Simulation summary

- La7Lu (space group P63/mmc): r2SCAN+rVV10 net magnetic moment μ 0.00 μ_B/atom